* NaCuO2 [C2/m], temperature: 300: HSE06 lattice thermal conductivity along the most conductive direction at 300 K from the Boltzmann transport equation with HSE06 38.82 W/(m·K), mean phonon thermal conductivity κph at 300 K for isotopically pure material (Boltzmann transport, HSE06) 17.10 W/(m·K), relative contribution of four-phonon processes to the scattering of heat-carrying modes at 300 K, from the Boltzmann transport equation with HSE06 16.9 %, Λ50 at 300 K (phonon BTE, HSE06) 20.4 nm, BTE-calculated a-axis lattice thermal conductivity κL at T = 300 K at the HSE06 level 4.50 W/(m·K), HSE06 phonon thermal conductivity in the b direction at 300 K from Boltzmann transport theory 38.82 W/(m·K)
* CaSn4Te5 [Cmmm]: r²SCAN+rVV10 mean atomic volume 31.9 Å^3/atom
* Hf6Tl2O [Fm-3m]: r2SCAN net magnetic moment μ 0.00 μ_B/atom
* Li2HgSiTe4 [I-42m], temperature: 600, bands: hse06, carriers: electrons, doping: 19: phonons at Γ and the response to a field (r²SCAN+rVV10) static dielectric constant used in AMSET 12.2, effective PO phonon energy ħω_PO 12 meV
* BaPd3Hf4O12(100) surface [Im-3]: r²SCAN+rVV10 surface energy γ 2.77 J m⁻²
* Nd14Bi6O15 [Amm2]: r²SCAN+rVV10 mean atomic volume 21.8 Å^3/atom
* double perovskite Ba2InSbO6: HSE06 calculated minimum direct band gap 2.71 eV, crystallographic density Dx 7.12 g/cc, energy relative to competing phases -56 meV per atom; vs measured: Ba2InSbO6 (tetragonal): density = 7.33 g/cm³
* Mg3AlO2 [P63/mmc], spin-orbit: if heavy: r2SCAN r2SCAN resistivity of a square wire of width 8 nm at 300 K, including any spin-orbit correction 14.5 μΩ-cm
* Mg4B6O13 [I-43m]: r²SCAN, at 300 K with vibrations mean atomic volume at T = 300 K (r²SCAN, lattice vibrations included) 9.20 Å^3/atom
* Zn2TiGeN4 [Pc]: HSE06, on the structure from r²SCAN, of the electrons alone, at long wavelengths HSE06-calculated refractive-index anisotropy Δn 0.053, HSE06 refractive index 2.421
* LiTa2N3 [P63/mcm]: r2SCAN crystallographic density Dx 11.29 g/cc, energy relative to competing phases -2 meV per atom, cohesive energy Ec 6.66 eV per atom, total density of states (TDOS) at EF 0.17 per eV per atom
* BaSr2SbN(10-10) surface [P63/mmc]: r2SCAN ionization potential (IP) 2.65 eV